DFT results

crystal; case; method; remark; initial-state gallium 1s core-electron binding energy minus its mean value in the film without defects [eV]; initial-state Ga 1s core-level binding energy shift relative to the same atom in the defect-free structure [eV]
InGaZnO₄ (amorphous, low density, 5.24 g/cm³); "Ga atom (bonded to 4 O; 1.98 Å from the defect) at an O vacancy holding one H (charge +1; as H on metal; the missing O was bonded to 1 In, 2 Ga and 1 Zn; nearest metals Ga at 2.0 Å, Ga at 2.0 Å, Zn at 2.1 Å, In at 2.4 Å and Zn at 3.7 Å)"; r2SCAN meta-GGA; "not checked against measurements; a learned potential made the glass; the structure isn't a minimum in HSE06; without the cell's charged background, about 0.2 eV higher per unit of positive charge; with the core hole its sign may differ"; 0.13; 0.04